[r2SCAN] tricopper silicide (Cu3Si) (space group Pm-3m): Cu 3d partial density of states at the Fermi level per eV per Cu atom = 0.099, Si 3p partial density of states at the Fermi level per eV per Si atom = 0.44
[r2SCAN] BaRhPt2Ga4 (space group R-3m): reflectance (λ = 450 nm) = 37 %, reflectance (λ = 550 nm) = 50 %, reflectance (λ = 633 nm) = 55 %, reflectance (λ = 650 nm) = 56 %
[r2SCAN] Ba3RhO5 (space group P4/mbm): electron effective mass m* = 3.10 m₀
[r2SCAN] BaZn3In2O7 (space group P63mc): formation enthalpy = -1.90 eV per atom